{"compound": "β-Si3N4(0001) with 6.0 OH/nm² and 6.0 NH/nm²", "system": "reaction O-H* + Ru(EtCp)2 → O-Ru(EtCp)* + EtCpH (Ru(EtCp)2 = bis(ethylcyclopentadienyl)ruthenium) at a full inhibitor layer of (dimethylamino)trimethylsilane (bound by SiMe3(NMe2) + H* → SiC3H9* + C2H7N; 2.0 per nm²), surface cell area 1.50 nm²", "method": "HSE06-D3(BJ)//r²SCAN+rVV10", "remark": "not checked against measurements; an unconfirmed saddle; the slab has a lower form", "energy of the transition state with respect to the separated reactants [eV]": 3.00, "activation barrier from the adsorbed state [eV]": 3.70, "TS energy on the inhibited surface relative to that on the uninhibited surface, each at its best site [eV]": 2.03}
{"compound": "vitreous SiO2", "system": "reaction Si-O + CH3OH → Si-OCH3 + H-O of one molecule with one Si-O bond, breaking one 1.64 Å bond, chosen for its low saddle-point energy, between an attacked Si with 4 O ligands and a leaving O linking 2 Si at an angle of 128°", "method": "r²SCAN on r²SCAN+rVV10 geometries", "remark": "barely checked against measurements; a learned potential made the glass; probably about 0.2 eV too low, to judge by coupled cluster on molecules", "ΔE‡ (relative to the separated gas molecule and glass) [eV]": 0.52, "Ea (from the molecule's lowest state next to the bond) [eV]": 0.50}
{"compound": "Si(100)-(2×1) surface with every surface dimer terminated by one Cl per atom", "system": "etch step Cl(g) → Cl (on the site's own Si), with the surface's Ge-Si (the named bond) parted (the first reaction of Cl• near the Si-Ge back bond of (*Ge)(*Si)SiCl2; once the site has reacted with 1 Cl2; Ge in place of one of the site's Si neighbours), 1.18 nm² supercell", "method": "r²SCAN+rVV10", "remark": "this method missed its lab check on barriers; another bond may react more easily; includes the strain of a crowded layer; semilocal DFT tends to lower or remove radicals' barriers; the path was followed in a higher electronic state; the saddle may be that of another motion; without the halogen atom's spin-orbit coupling", "ETS − E_separated reactants [eV]": -0.36}
{"compound": "bare tungsten(110)", "system": "reaction Hf(NEtMe)4 → C12H31HfN4* + H* (by C-H scission; Hf(NEtMe)4 = tetrakis(ethylmethylamido)hafnium) at a full inhibitor layer of acetylacetone (enol) (bound by Hacac → C5H7O2* + ½ H2; 2.7 per nm²), less one molecule per cell,, surface cell area 1.48 nm²", "method": "optB88-vdW//r²SCAN+rVV10", "remark": "not checked against measurements; an unconfirmed saddle", "energy of the transition state with respect to the separated reactants [eV]": -0.45, "activation barrier from the adsorbed state [eV]": 0.78, "TS energy on the inhibited surface relative to that on the uninhibited surface, each at its best site [eV]": 2.27}
{"compound": "bare ruthenium(0001)", "system": "reaction Hf(NEtMe)4 → Hf(NEtMe)3* + NEtMe* (Hf(NEtMe)4 = tetrakis(ethylmethylamido)hafnium) at a full inhibitor layer of butanethiol (bound by BuSH → C4H9S* + ½ H2; 5.7 per nm²), less one molecule per cell,, surface cell area 1.57 nm²", "method": "r²SCAN+rVV10", "remark": "not checked against measurements; from a constrained structure, not a true saddle", "energy of the transition state with respect to the separated reactants [eV]": 4.62, "activation barrier from the adsorbed state [eV]": 5.36, "TS energy on the inhibited surface relative to that on the uninhibited surface, each at its best site [eV]": 7.71}
{"compound": "amorphous Al2O3 with 7.2 OH per nm²", "system": "reaction O-[C3H9Si]* + MoOCl4 → O-MoOCl3* + [C3H9Si]Cl at a full inhibitor layer of (dimethylamino)trimethylsilane (bound by SiMe3(NMe2) + H* → SiC3H9* + C2H7N; 2.7 per nm²), less one molecule per cell,, 1.11 nm² cell", "method": "r²SCAN+rVV10", "remark": "not checked against measurements; one patch of a glass that a learned potential made; the slab has a lower form", "energy of the transition state with respect to the separated reactants [eV]": 0.23, "activation barrier from the adsorbed state [eV]": 1.06, "ΔE, separated reactants → adsorbed products [eV]": -1.24, "overall energy change of reaction from isolated reactants to isolated products [eV]": -0.67}
{"compound": "bare TiN(100)", "system": "reaction [C2H5O]* + Ru(PhEt)(Et-chd) → [C2H5O]Ru(PhEt)* + Et-chd (Ru(PhEt)(Et-chd) = (1-ethyl-1,4-cyclohexadiene)(ethylbenzene)ruthenium) at a full inhibitor layer of ethanol (bound by EtOH → C2H5O* + ½ H2; 6.7 per nm²), less one molecule per cell,, 1.78 nm² cell", "method": "r²SCAN+rVV10", "remark": "not checked against measurements; from a constrained structure, not a true saddle", "energy of the transition state with respect to the separated reactants [eV]": 3.35}
{"compound": "bare Mo(110)", "system": "reaction SiMe2(NMe2)2 → C6H17N2Si* + H* (by C-H scission; SiMe2(NMe2)2 = bis(dimethylamino)dimethylsilane), 1.12 nm² cell", "method": "optB88-vdW//r²SCAN+rVV10", "remark": "r2SCAN+rVV10 missed its lab check on barriers", "energy of the transition state with respect to the separated reactants [eV]": -1.23}
{"compound": "a-HfO2 slab with 6.7 surface OH per nm²", "system": "reaction MoCl5 → MoCl4* + Cl* at a full inhibitor layer of ethanol (bound by EtOH + OH* → C2H5O* + H2O; 5.9 per nm²), less one molecule per cell,, surface cell area 1.19 nm²", "method": "rev-vdW-DF2//r²SCAN+rVV10", "remark": "not checked against measurements; one patch of a glass that a learned potential made", "energy of the transition state with respect to the separated reactants [eV]": 1.22, "TS energy on the inhibited surface relative to that on the uninhibited surface, each at its best site [eV]": 3.38}
{"compound": "bare copper(111)", "system": "reaction Ru(EtCp)2 → C14H17Ru* + H* (by C-H scission; Ru(EtCp)2 = bis(ethylcyclopentadienyl)ruthenium) at a full inhibitor layer of iodoethane (bound by EtI → C2H5* + I*; 2.7 per nm²), surface cell area 1.48 nm²", "method": "optB88-vdW//r²SCAN+rVV10", "remark": "not checked against measurements", "energy of the transition state with respect to the separated reactants [eV]": 1.11, "activation barrier from the adsorbed state [eV]": 2.00, "TS energy on the inhibited surface relative to that on the uninhibited surface, each at its best site [eV]": 0.94, "ΔE, separated reactants → adsorbed products [eV]": 0.78}
{"compound": "bare C54-TiSi2(001)", "system": "reaction Ru(tmm)(CO)3 → Ru(tmm)(CO)2* + CO* (Ru(tmm)(CO)3 = tricarbonyl(trimethylenemethane)ruthenium) at a full inhibitor layer of butylphosphonic acid (bound by BuPO3H2 → PC4H10O3* + H*; 3.8 per nm²), less one molecule per cell,, 1.57 nm² cell", "method": "optB88-vdW//r²SCAN+rVV10", "remark": "not checked against measurements; a surface atom is drawn up, over an unknown barrier; from a constrained structure, not a true saddle; the slab has a lower form", "energy of the transition state with respect to the separated reactants [eV]": 0.75, "activation barrier from the adsorbed state [eV]": 1.76, "TS energy on the inhibited surface relative to that on the uninhibited surface, each at its best site [eV]": 2.93}
{"compound": "fluorosilicate glass (SiOF) with 7% F (modelled as Si36F8O68)", "system": "reaction Si-O + HCl → Si-Cl + H-O of one molecule with one Si-O bond, mean over 3 typical bonds", "method": "r²SCAN on r²SCAN+rVV10 geometries", "remark": "barely checked against measurements; the glass is a bond-switching model; probably about 0.2 eV too low, to judge by coupled cluster on molecules; at some sites the attacked bond doesn't fully break", "ΔE‡ (relative to the separated gas molecule and glass) [eV]": 1.91, "Ea (from the molecule's lowest state next to the bond) [eV]": 1.63}